{"compound": "tetragonal Cu2AuPt9", "space_group": "P4/mmm, no. 123", "system": "neutral vacancy on the Pt sublattice (site 1 of 4), 48-atom cell, from the pure elements", "method": "HSE06", "remark": "doubtful: it includes the strain energy of another functional's geometry", "formation energy [eV]": 0.76}
{"compound": "orthorhombic AuNaGe", "space_group": "Imm2, no. 44", "system": "neutral vacancy on the Ge sublattice, 24-atom cell, from the pure elements", "method": "PBEsol", "formation energy [eV]": 1.48}